First-principles data

compound  space group  case  functional  remark  result
elementary step CH$_4$* → CH$_3$* + H* on CoAl(110) (Al/Co termination) precovered with 7.7 CH$_3$ nm⁻²  -  A = 0.91 nm²  optB88-vdW//rev-vdW-DF2  the same calculation in rev-vdW-DF2 missed its lab check on clean surfaces' barriers; the program warned about an electronic state; the barrier may be too high, as the path starts above the reactants' lowest state  reverse barrier height, E$_b$,rev, from products at infinite separation on the surface 0.56 eV
monoclinic HfO2  P21/c  Os on Hf's site, charge -1, spin 1/2, about C1 symmetry, nucleus: Hf with 7 O at 2.03 to 2.26 Å, 3.33 Å from the atom with the most spin  DD-PBE0 on HSE06 geometries  -  spin density integrated over the atom's Voronoi cell 0.001 electrons
Mo$_3$Al  No. 223  phosphorus trapped by the aluminum vacancy  PBEsol on rescaled r2SCAN geometries  not checked against measurements  common logarithm of the vacancy content per matrix atom that puts half of the P in P–vacancy complexes at 100 °C -109.1; common logarithm of the vacancy content per matrix atom that puts half of the P in P–vacancy complexes at 400 °C -60.5; common logarithm of the vacancy content per matrix atom that puts half of the P in P–vacancy complexes at 800 °C -38.0
W  Pm-3n  V migration by the vacancy mechanism, on W's site, paired with a vacancy of W  PBEsol on r2SCAN geometries  the same calculation in r2SCAN missed its lab check on differences between solutes  Q with thermal equilibrium vacancies 6.47 eV; diffusion activation energy at constant vacancy concentration 2.71 eV
amorphous InZnO_x (In/Zn = 1/3)  -  Zn atom (with a share of the trapped electrons; neighbours O at 2.06 and 2.08 Å; H at 1.60 Å; nearest metal Zn at 2.61 Å; 1.48 Å from the defect) at an O vacancy with one H 2.5 Å away (charge -1; as H on metal; the missing O was bonded to 1 In and 3 Zn; the metals nearest to the vacant site are Zn at 1.5 Å, Zn at 1.7 Å, In at 2.1 Å, Zn at 2.1 Å and Zn at 3.1 Å)  r2SCAN  a learned potential made the glass; it may ionize in a larger cell; metals trap two of the electrons, and in HSE06 such forms are almost never as stable as charge +1  additional s electron count in the atom's sphere compared with its defect-free value 0.12
bare Ir(111)  -  band of the C-H stretch of CH bonded to two C and Ru (5 modes per cell) at the reacting site after the step RuCp2 → Ru(C5H5)* + C5H5*, 1.0 nm² cell  PBEsol  such values missed their lab check in r2SCAN+rVV10; the product may have lower forms  intensity-weighted band center in the harmonic approximation 3159 cm-1
alpha-quartz GeO$_2$  No. 152  $\mathrm{Hf_{Ge}}$ center, charge +1, spin 1/2, about C1 symmetry, nucleus: Ge with 4 O at 1.72 to 1.74 Å, 4.33 Å from the atom with the most spin  r2SCAN on HSE06 geometries  -  spin density integrated over the atom's Voronoi cell -0.001 electrons
β-Si$_3$N$_4$(0001) covered with NH$_2$ (6.0 nm⁻²) and NH (6.0 nm⁻²)  -  band of the Si-N stretch of NH bonded to Hf and Si (one mode per cell) at the reacting site after the step N-Hf(NH2)(NMe2)2* + NH3 → N-Hf(NH2)2(NMe2)* + HNMe2 (earlier: Hf(NMe2)4 binds at N-H and loses NMe2 as HNMe2, then NH3 replaces the grafted group's NMe2 with NH2, releasing HNMe2), simulation cell of 1.5 nm²  PBEsol  such values missed their lab check in r2SCAN+rVV10; another conformer than in r2SCAN+rVV10; the product may have lower forms  harmonic frequency ω 886 cm-1
complex of one oxygen vacancy and 2 fluorine atoms near the a-HfO$_2$/a-In$_2$O$_3$ interface  -  d$_{int}$ = 2.0 Å (in a-HfO$_2$, from interface #1)  HISS  one site in one model; a lower state of another sort isn't counted; a lower structure may be missing; not checked against measurements  −ΔE for the capture of 2 free F atoms, E$_F$ at the VBM of a-In$_2$O$_3$ 4.84 eV
reaction [Sn(H$_3$SiO$_4$)(H$_2$O)$_3$]⁺(aq) ⇌ [Sn(H$_3$SiO$_4$)(OH)(H$_2$O)$_2$](aq) + H⁺(aq)  -  ligand, in any protonation state: silicate  r2SCAN-D4/SMD//B3LYP-D4 with 12 explicit outer waters  the same calculation in ωB97M-V/SMD missed its lab check; the method's mean absolute error on like measurements is 2.6 log units  ionisation constant pKa at 25 °C 2.0
H_i defect in amorphous In-Ga-Zn oxide, cation ratio In:Ga:Zn = 2:2:1  -  -  HSE06 + transition-state theory with r2SCAN prefactors  a learned potential made the glass; the activation energy is too high, to judge by measurements  SD over samples of the activation energy for defect diffusion (charge +1, 100–400 °C) 0.14 eV
3C-SiC  F-43m  O on C's site next to interstitial H, 3C polytype, charge +1, C2v symmetry, local vibrational mode: the 2nd highest of 3  r2SCAN  -  ν$_{harm}$(¹⁸O) − ν$_{harm}$(¹⁶O) for isotopic substitution of the defect O -4.8 cm-1
gas-phase ion-pair formation e⁻ + Zr(NMe2)(OH)3 → Zr(OH)3⁻ + NMe2⁺ (rearranged) + e⁻  -  -  r2SCAN-D4//ωB97X-D3(BJ)  not checked against measurements  thermodynamic threshold energy at 0 K 9.27 eV
cubic Y$_2$O$_3$  No. 206  ($\mathrm{Si_{Y}}$ + $\mathrm{V_{O}}$) complex, charge 0, spin 1/2, on the Y site with 6 O at a mean 2.28 Å, about C1 symmetry, nucleus: O with 3 Y at 2.17 to 2.20 Å, 3.36 Å from the atom with the most spin  HSE06  this charge is never the stable one  ¹⁷O Fermi contact term -6.57 MHz; electron–nuclear dipolar coupling constant T for ¹⁷O (A∥ = A$_{iso}$ + 2T) -1.60 MHz; ¹⁷O quadrupole coupling constant 0.62 MHz; asymmetry of the EFG tensor 0.59; spin density integrated over the atom's Voronoi cell 0.022 electrons; s-projected spin magnetization within the atom's PAW sphere 0.001 electrons
diamond-cubic Ge  Fd-3m  I on Ge's site, charge +1  r2SCAN  rough, as its electronic state depends on the k-points; sensitive to a small gap between the defect's levels  I–Ge stretching force constant for the nearest Ge atom 1.1 eV/Å²; I–Ge stretching force constant for the 2nd to 4th nearest Ge atoms 1.0 eV/Å²
polar o-phase (Pca21) Hf$_{0.5}$Zr$_{0.5}$O$_2$ (001) film with 6 layers of metal ions and vacuum on both sides  -  P along c, Hf/Zr alternating planes, 1×2, +P face capped with 2 OH⁻ and −P face with 2 H⁺, 2×Nd_Hf and 1×V_O per 53 Å² cell, dopants in the topmost cation layer at the OH⁻-capped +P face  r2SCAN+rVV10  not checked against measurements; includes a lasting rearrangement of the host; sensitive to the arrangement of H; the k-mesh can miss a band edge; 4f levels left out  ionization potential (IP) on the positive-polarization side 6.09 eV; IE of the P⁻ face 5.48 eV; electron affinity (positive polarization face) 2.30 eV; EA of the negatively polarized surface 1.69 eV; calculated electronic band gap (counting any surface states) 3.79 eV
PtAl2  Fm-3m  fluorite-type structure, under a constant hydrostatic pressure of 4 GPa, in tension along [100], other stresses relaxed, stress and strain counted from the hydrostatic state  PBEsol  past the first instability in r2SCAN  true stress at 40% tensile strain 36.4 GPa; true stress at 42.5% tensile strain 38.1 GPa; true stress at 45% tensile strain 39.5 GPa; true stress at 47.5% tensile strain 40.6 GPa; true stress at 50% tensile strain 41.5 GPa; true stress at 52.5% tensile strain 42.1 GPa
Mo$_2$C  No. 60  boron trapped by the carbon vacancy, B coordinated by 6 Mo, vacancy formation energy included, referenced to α-rhombohedral B and elemental C  RPBE on rescaled r2SCAN geometries  not checked against measurements  E$_{sol}$ (no ZPE) -0.04 eV
monoclinic ZrO$_2$  -  ($\mathrm{Ge_{Zr}}$ + $\mathrm{Si_{Zr}}$) complex, q = 0  r2SCAN  such values missed their lab check  initial-state shift in O 1s core-electron binding energy (ΔCEBE) from its perfect-crystal value, for a single atom 4.5 Å from the defect center -0.53 eV
amorphous InGaO_x (In/Ga = 3/1)  -  In atom (neighbours O at 2.04, 2.05, 2.14 and 2.31 Å; nearest metal Ga at 3.09 Å; 2.71 Å from the defect) at an O vacancy (charge +2; the missing O was bonded to 2 In and 1 Ga; nearest metals Ga at 2.1 Å, In at 2.5 Å, In at 2.7 Å, In at 3.1 Å and In at 3.2 Å)  r2SCAN  such values missed their lab check, which had only other elements; a learned potential made the glass  ¹¹⁵In nuclear quadrupole coupling constant (C_Q) 458 MHz; asymmetry η$_Q$ of the quadrupole coupling tensor 0.62
H$_2$O adsorbed on a (110) molybdenum surface already carrying 2.3 acetylacetonate groups per square nanometer  -  1.75 nm² cell, acac: acetylacetonate  r2SCAN+rVV10//rev-vdW-DF2  the same calculation in rev-vdW-DF2 missed its lab check on clean surfaces; the layer has a lower arrangement that the search missed  E$_{ads}$ (negative if bound) -0.97 eV
SiH$_4$* → SiH$_3$* + H* on Ni-precovered, Si-terminated NiSi$_2$(111) (13.0 Ni/nm²)  -  A = 1.15 nm²  harmonic transition-state theory on optB88-vdW//rev-vdW-DF2  the same calculation in rev-vdW-DF2 missed its lab check on clean surfaces' barriers  log10(k$_f$/s⁻¹) at 200 °C 12.2; log10(k$_f$/s⁻¹) at 300 °C 12.4; log10(k$_f$/s⁻¹) at 400 °C 12.5; 300 °C reverse rate constant per site at unit coverages, log10(k/s⁻¹) 10.3; log10 of the reactive sticking coefficient at 300 °C 0.0
Sc,H-codoped monoclinic Hf$_{0.5}$Zr$_{0.5}$O$_2$ (P21/c) with Sc on 3.12% of cation sites and H on 1.56% of anion sites  -  zero pressure, one Zr$_{16}$Hf$_{15}$ScO$_{63}$H SQS  HSE06  -  mean strain-clamped static permittivity, electronic plus ionic 17.9; smallest principal value of ε$_r$^S (static) 15.2; median principal value of the static relative permittivity tensor, constant strain 18.5; largest principal static relative permittivity ε^S 20.0
rutile TiO2  P42/mnm  Hg on Ti's site, net spin 0 μB at charge 0 and 1 μB at charge -1, in a metastable form at charge 0  HISS  one charge is never the lowest (negative U); depends on the cell's size  offset ΔQ of the potential energy curve minima for charge states 0 and -1 1.60 amu^½ Å; max. atomic displacement, 0/-1 0.13 angstrom
polar o-phase (Pca21) Hf$_{0.5}$Zr$_{0.5}$O$_2$ (101) film with 12 layers of metal ions and vacuum on both sides  -  polar c axis, alternating Hf/Zr planes, (1×2) surface cell, 1 O²⁻ added to the positive face and as many removed from the negative face per 74 Å²  LDA on r2SCAN+rVV10 geometries  not checked against measurements; the bare film is only metastable  formation energy per surface charge pair, referenced to the bare film (negative values are favorable) -2.106 eV
Zr  P63/mmc  Ge migration by the vacancy mechanism, on Zr's site, paired with a vacancy of Zr  PBEsol on r2SCAN geometries  the same calculation in r2SCAN missed its lab check on differences between solutes  Q with thermal equilibrium vacancies 3.13 eV; diffusion activation energy at constant vacancy concentration 0.96 eV
Hf$_{0.5}$Zr$_{0.5}$O$_2$ with the monoclinic P21/c structure and dual cation substitution by Al (12.5%) and W (6.25%)  -  zero pressure, one Hf$_{13}$Zr$_{13}$Al$_4$W$_2$O$_{64}$ SQS  r2SCAN+rVV10  not checked against measurements  energy difference from the polar Pca2_1 phase, E − E(Pca2_1) -53.9 meV per formula unit
SiO2 on Si0.5Ge0.5(001) strained to Si  -  O atom (bonded to 2 Si at 1.64 to 1.65 Å with an angle of 134°; 2.5 Å from the defect's centre; 2.1 Å into the amorphous SiO2 from the interface) at an O vacancy (charge 0; 0.7 Å into the amorphous SiO2 from the interface) in a stack  PBEsol ΔSCF on HSE06 geometries  atoms' shifts narrowly missed their lab check; one small model of the interface; the alloy is an ordered stand-in  O 1s binding energy shift relative to the average inside the defect-free amorphous SiO$_2$ -0.57 eV; initial-state component of the O 1s binding-energy shift, referenced to the average peak position inside the pristine a-SiO$_2$ 0.13 eV; final-state shift ΔE$_{FS}$(O 1s) vs. the mean line inside a-SiO$_2$ without the defect -0.70 eV
amorphous ZrB$_2$ with one added Ge atom  -  inserted into the largest voids, then relaxed, average over sites  r2SCAN  a learned potential made the glass  net Bader charge on Ge in the relaxed resting position -0.47 e; volume assigned to germanium at rest by Bader partitioning of the charge density 16.8 Å^3; Ge magnetic moment at the energy minimum 0 μB; nearest-neighbour distance from Ge at its equilibrium position 2.18 angstrom
lone Sn atom adsorbed on H-covered Si(100)-2×1 (two H per dimer, one on each Si atom)  -  -  rev-vdW-DF2  the same calculation in r2SCAN+rVV10 missed its lab check on barriers; assumes that the spin changes freely along the path  lowest hopping diffusion barrier 1.611 eV
ScCp adsorbed on Al/Sc-terminated Al3Sc(111) precovered with 6.9 Sc per nm²  -  A = 1.16 nm²  rev-vdW-DF2  this method missed its lab check on clean surfaces  formation energy relative to Sc(s), CH$_4$(g) and H$_2$(g) 2.81 eV; ΔE$_{ads}$ relative to the clean surface (positive = weaker adsorption) -0.76 eV
zinc-blende ZnS  -  $\mathrm{P_{S}}$ center, net spin moment: 0 μB for charge +1, 1 μB for charge 0  r2SCAN  the spin is unsure; one charge would lose its carrier to a band; one vibration describes it poorly; such values missed their lab check  effective phonon frequency ħΩ for charge state +1 in the +1/0 configuration coordinate diagram 29 meV; S (q = 0, from the q = +1 geometry) 110; effective phonon frequency ħΩ for charge state 0 in the +1/0 configuration coordinate diagram 27 meV